aqueous hydrolysis of the Si-O bond of Si(OH)₃-OPO(OH)₂ (a cluster model of phosphosilicate glass) assisted by H₃PO₄, 3 further explicit waters, etchant at 1 mol/L, associative path | r²SCAN-D4/SMD//B3LYP-D4 (remark: this method missed its lab check) | effective activation Gibbs energy at 25 °C (maximum rise above the lowest preceding minimum, reactants included): 54.8 kJ mol⁻¹ | common logarithm of the transition-state theory (TST) rate per bond per second in 1 molar etchant at 25 °C: 3.2
oxidative attack of CH3C(O)OOH on the Si–H bond of the SiGe model cluster Si(GeH₃)(SiH₃)₂-H in aqueous solution, 3 further explicit waters, etchant at 1 mol/L, one-step oxidation | r²SCAN-D4/SMD//B3LYP-D4 (remark: this method missed its lab check; another saddle is lower in this method) | effective activation Gibbs energy at 25 °C (maximum rise above the lowest preceding minimum, reactants included): 95.3 kJ mol⁻¹ | common logarithm of the transition-state theory (TST) rate per bond per second in 1 molar etchant at 25 °C: -3.9
the aqueous cleavage of the Si-O bond of Si(OH)3-OPO(OH)2 (a cluster model of phosphosilicate glass) by H2F3⁻, 3 further explicit waters, etchant at 1 mol/L, associative path | PBE0-D3(BJ)/SMD//B3LYP-D4 (remark: this method missed its lab check) | effective activation Gibbs energy at 25 °C (maximum rise above the lowest preceding minimum, reactants included): 43.8 kJ mol⁻¹ | common logarithm of the transition-state theory (TST) rate per bond per second in 1 molar etchant at 25 °C: 5.1
the aqueous cleavage of the W-O bond of WO2(OH)-OWO2OH (a cluster model of WO3) by water, 2 further explicit waters, in pure water, hydrolysis | ωB97M-V/SMD//B3LYP-D4 (remark: this method missed its lab check; rough, as its top isn't a saddle; the metal has fewer neighbors than in many solids, so may react far more easily than its film; the metal may hold too few waters; ωB97M-V's barriers on metals are below measured ones; forms with a further bridge, which can be much lower, were left out) | effective activation Gibbs energy at 25 °C (maximum rise above the lowest preceding minimum, reactants included): 24.0 kJ mol⁻¹ | per-bond log10 TST rate (rate in s⁻¹) in water alone at T = 25 °C: 8.6
the aqueous cleavage of the Si-F bond of Si(OH)3-F by water, 2 further explicit waters, in pure water, an alternative to the lowest path found, associative path | LC-ωPBE-D3(BJ)/SMD//B3LYP-D4 (remark: this method missed its lab check) | effective activation Gibbs energy at 25 °C (maximum rise above the lowest preceding minimum, reactants included): 84.2 kJ mol⁻¹
aqueous cleavage of the Si-O bond of SiF3-OAl(OH)3⁻ (a cluster model of a silicate of Al) by water (helped by H3PO4), 3 further explicit waters, etchant at 1 mol/L, associative path | r²SCAN-D4/SMD//B3LYP-D4 (remark: this method missed its lab check; the vibrations don't confirm a saddle; the metal has fewer neighbors than in many solids, so may react far more easily than its film; the metal may hold too few waters; forms with a further bridge, which can be much lower, were left out) | effective activation Gibbs energy at 25 °C (maximum rise above the lowest preceding minimum, reactants included): 41.0 kJ mol⁻¹ | common logarithm of the transition-state theory (TST) rate per bond per second in 1 molar etchant at 25 °C: 5.6
aqueous cleavage of the Si-Si bond of SiH-Si at a corner of a ten-atom cage cut from silicon and capped with H, as on a (111) face (a cluster model of silicon) by HF with H3O⁺, 3 further explicit waters, etchant at 1 mol/L, its parts already together, direct path with no adduct | ωB97M-V/SMD//B3LYP-D4 (remark: this method missed its lab check) | effective activation Gibbs energy at 25 °C (maximum rise above the lowest preceding minimum, reactants included): 153.7 kJ mol⁻¹ | log10 of the reaction rate per bond in 1/s from the Eyring equation at 25 °C with the preassociated etchant complex at 1 M: -14.1
aqueous-phase Si–N bond breaking by HF in silicon nitride modeled by the Si(NH₂)₂(OH)-NHSiH₃ cluster, 2 further explicit waters, etchant at 1 mol/L, associative path | r²SCAN-D4/SMD//B3LYP-D4 (remark: this method missed its lab check; probably overstates the barrier, as another protonated group would leave first; a deeper minimum may come first, from which it would be higher; ωB97M-V's Si-N barriers are far below those from measured etch rates) | effective activation Gibbs energy at 25 °C (maximum rise above the lowest preceding minimum, reactants included): 43.5 kJ mol⁻¹ | common logarithm of the transition-state theory (TST) rate per bond per second in 1 molar etchant at 25 °C: 5.2
cleavage of the Si–O bond by H₃PO₄ in water for the SiH₂(GeH₃)-OH cluster model of SiGe, 3 further explicit waters, etchant at 1 mol/L, direct path with no adduct | ωB97M-V/SMD//B3LYP-D4 (remark: this method missed its lab check) | effective activation Gibbs energy at 25 °C (maximum rise above the lowest preceding minimum, reactants included): 67.4 kJ mol⁻¹ | common logarithm of the transition-state theory (TST) rate per bond per second in 1 molar etchant at 25 °C: 1.0 | Eyring log(k_2/M⁻¹ s⁻¹) per bond at 25 °C and infinite dilution: 1.0
cleavage of the Si–O bond by H₃PO₄ in water for the Si(OSiH₃)(OH)₂-OSiH₃ cluster model of SiO₂, 1 further explicit water, etchant at 1 mol/L, a second alternative to the lowest path found, associative path | ωB97M-V/SMD//B3LYP-D4 (remark: this method missed its lab check; a structure keeps a stray imaginary mode) | effective activation Gibbs energy at 25 °C (maximum rise above the lowest preceding minimum, reactants included): 85.3 kJ mol⁻¹
aqueous cleavage of the Zn-O bond of Zn(OH)(H2O)2-OZn(OH)(H2O)2 (a cluster model of an oxide of In, Ga, Zn or Sn, such as IGZO or ITO) by HF2⁻ with NH4⁺, 3 further explicit waters, etchant at 1 mol/L, its parts already together, an alternative to the lowest path found, a path on which the metal first binds the new group | r²SCAN-D4/SMD//B3LYP-D4 (remark: this method missed its lab check; the metal has fewer neighbors than in many solids, so may react far more easily than its film; the metal may hold too few waters; ωB97M-V's barriers on metals are below measured ones; forms with a further bridge, which can be much lower, were left out) | effective activation Gibbs energy at 25 °C (maximum rise above the lowest preceding minimum, reactants included): 64.1 kJ mol⁻¹
aqueous-phase scission of the hafnium–oxygen bond in Hf(OH)₃-OHf(OH)₃ (a molecular model for HfO₂) by the F⁻ ion, 2 further explicit waters, etchant at 1 mol/L, an alternative to the lowest path found, a path on which the metal first binds the new group | PBE0-D3(BJ)/SMD//B3LYP-D4 (remark: this method missed its lab check; the metal has fewer neighbors than in many solids, so may react far more easily than its film; the metal may hold too few waters; ωB97M-V's barriers on metals are below measured ones; forms with a further bridge, which can be much lower, were left out) | effective activation Gibbs energy at 25 °C (maximum rise above the lowest preceding minimum, reactants included): 47.9 kJ mol⁻¹
Si–Si bond cleavage in the silicon cluster model SiH₃-SiH₃ by HF in water, 6 further explicit waters, etchant at 1 mol/L, an alternative to the lowest path found, associative path | DLPNO-CCSD(T)/CBS//B3LYP-D4 plus ωB97M-V/SMD solvation (remark: this method missed its lab check; rough, as a constrained structure stands in for a saddle) | effective activation Gibbs energy at 25 °C (maximum rise above the lowest preceding minimum, reactants included): 121.5 kJ mol⁻¹
Si-Si bond rupture of SiF₂-Si under attack by HF (with H₃O⁺) in aqueous solution, on an edge of a ten-atom cage of silicon with H caps, as on a (100) face (cluster model), 3 further explicit waters, etchant at 1 mol/L, its parts already together, associative path | r²SCAN-D4/SMD//B3LYP-D4 (remark: this method missed its lab check; B3LYP-D4 and ωB97M-V disagree, so the saddle may be misplaced) | effective activation Gibbs energy at 25 °C (maximum rise above the lowest preceding minimum, reactants included): 99.4 kJ mol⁻¹ | log10 of the reaction rate per bond in 1/s from the Eyring equation at 25 °C with the preassociated etchant complex at 1 M: -4.6
Ge–O bond cleavage in Ge(OH)F₂-OSiH₃ (a cluster model of SiGe oxide) by HF in aqueous solution, 3 further explicit waters, etchant at 1 mol/L, associative path | LC-ωPBE-D3(BJ)/SMD//B3LYP-D4 (remark: this method missed its lab check; another path, with a much lower barrier, may be taken instead) | effective activation Gibbs energy at 25 °C (maximum rise above the lowest preceding minimum, reactants included): 39.4 kJ mol⁻¹ | common logarithm of the transition-state theory (TST) rate per bond per second in 1 molar etchant at 25 °C: 5.9
Ge–O bond cleavage in Ge(OH)F₂-OSiH₃ (a cluster model of SiGe oxide) by H₃PO₄ in aqueous solution, 3 further explicit waters, etchant at 1 mol/L, associative path | ωB97M-V/SMD//B3LYP-D4 (remark: this method missed its lab check) | Gibbs free energy of activation ΔG‡ at 25 °C for the greatest climb from the reactants or any previously reached minimum (whether or not on the path): 37.0 kJ mol⁻¹ | common logarithm of the transition-state theory (TST) rate per bond per second in 1 molar etchant at 25 °C: 6.3
SiH₂(SiH₃)-SiH₃ + HO₂⁻ reaction in water (Si–Si bond oxidation, silicon cluster model), no further explicit waters, etchant at 1 mol/L, an alternative to the lowest path found, multistep oxidation | ωB97M-V/C-PCM//B3LYP-D4 (remark: this method missed its lab check; rough, as a constrained structure stands in for a saddle; with so few waters the barrier may be far off) | effective activation Gibbs energy at 25 °C (maximum rise above the lowest preceding minimum, reactants included): 31.4 kJ mol⁻¹
H₃PO₄-induced splitting of Si(OSiH₃)₃-OSiH₃ (SiO₂ model cluster) at its Si–O bond with H₃O⁺ as co-reactant under aqueous conditions, 3 further explicit waters, etchant at 1 mol/L, its parts already together, associative path | ωB97M-V/C-PCM//B3LYP-D4 (remark: this method missed its lab check) | effective activation Gibbs energy at 25 °C (maximum rise above the lowest preceding minimum, reactants included): 92.4 kJ mol⁻¹ | log10 of the reaction rate per bond in 1/s from the Eyring equation at 25 °C with the preassociated etchant complex at 1 M: -3.4
the aqueous cleavage of the Ti-O bond of Ti(OH)3-OTi(OH)3 (a cluster model of TiO2) by acid hydrolysis with H3O⁺, 2 further explicit waters, etchant at 1 mol/L, hydrolysis | PBE0-D3(BJ)/SMD//B3LYP-D4 (remark: this method missed its lab check; the metal has fewer neighbors than in many solids, so may react far more easily than its film; the metal may hold too few waters; ωB97M-V's barriers on metals are below measured ones; forms with a further bridge, which can be much lower, were left out) | effective activation Gibbs energy at 25 °C (maximum rise above the lowest preceding minimum, reactants included): 38.0 kJ mol⁻¹ | common logarithm of the transition-state theory (TST) rate per bond per second in 1 molar etchant at 25 °C: 6.1
HF-induced splitting of Hf(OH)₃-OHf(OH)₃ (HfO₂ model cluster) at its Hf–O bond with H₃O⁺ as co-reactant under aqueous conditions, 3 further explicit waters, etchant at 1 mol/L, its parts already together, an alternative to the lowest path found, a path on which the metal first binds the new group | LC-ωPBE-D3(BJ)/SMD//B3LYP-D4 (remark: this method missed its lab check; the metal has fewer neighbors than in many solids, so may react far more easily than its film; the metal may hold too few waters; ωB97M-V's barriers on metals are below measured ones; forms with a further bridge, which can be much lower, were left out) | effective activation Gibbs energy at 25 °C (maximum rise above the lowest preceding minimum, reactants included): 55.2 kJ mol⁻¹
Br₂-induced oxidation in water of the Al–P linkage in an Al(OH)₂(H₂O)–PH₂ cluster representing AlP, 3 further explicit waters, etchant at 1 mol/L, multistep oxidation | PBE0-D3(BJ)/SMD//B3LYP-D4 (remark: this method missed its lab check; rough, as its top isn't a saddle; the metal has fewer neighbors than in many solids, so may react far more easily than its film; the metal may hold too few waters; ωB97M-V's barriers on metals are below measured ones) | effective activation Gibbs energy at 25 °C (maximum rise above the lowest preceding minimum, reactants included): 0.0 kJ mol⁻¹ | common logarithm of the transition-state theory (TST) rate per bond per second in 1 molar etchant at 25 °C: 12.8
Sc–O bond cleavage by HCl in the scandium silicate cluster model Sc(OH)₂(H₂O)-OSi(OH)₃ in aqueous solution, 3 further explicit waters, etchant at 1 mol/L, its parts already together, a path on which the metal first binds the new group | ωB97M-V/SMD//B3LYP-D4 (remark: this method missed its lab check; the metal has fewer neighbors than in many solids, so may react far more easily than its film; the metal may hold too few waters; ωB97M-V's barriers on metals are below measured ones; forms with a further bridge, which can be much lower, were left out) | effective activation Gibbs energy at 25 °C (maximum rise above the lowest preceding minimum, reactants included): 59.7 kJ mol⁻¹ | log10 of the reaction rate per bond in 1/s from the Eyring equation at 25 °C with the preassociated etchant complex at 1 M: 2.3
the aqueous cleavage of the Si-N bond of Si(OH)3-NH2 (a cluster model of silicon nitride) by F⁻ with NH4⁺, 3 further explicit waters, etchant at 1 mol/L, its parts already together, a second alternative to the lowest path found, associative path | PBE0-D3(BJ)/SMD//B3LYP-D4 (remark: this method missed its lab check; ωB97M-V's Si-N barriers are far below those from measured etch rates) | effective activation Gibbs energy at 25 °C (maximum rise above the lowest preceding minimum, reactants included): 41.0 kJ mol⁻¹
aqueous oxidation of the Si-H bond of Si-H at a corner of a ten-atom cage cut from silicon and capped with H, as on a (111) face (a cluster model of silicon) by H2O2 with NH3, 3 further explicit waters, etchant at 1 mol/L, its parts already together, multistep oxidation | ωB97M-V/C-PCM//B3LYP-D4 (remark: this method missed its lab check; probably too high, as this functional overestimates saddles with a long O-O bond) | effective activation Gibbs energy at 25 °C (maximum rise above the lowest preceding minimum, reactants included): 124.6 kJ mol⁻¹ | log10 of the reaction rate per bond in 1/s from the Eyring equation at 25 °C with the preassociated etchant complex at 1 M: -9.0